{"compound": "AuAg₃", "space_group": "I4/mmm", "system": "neutral N interstitial defect, 32-atom supercell, Au-rich conditions", "method": "PET-OMAD-S (machine-learned potential)", "energy of formation [eV]": 3.48}
{"compound": "Mg₅SSe₄", "space_group": "Immm", "method": "r²SCAN", "formation enthalpy [eV per atom]": -1.50}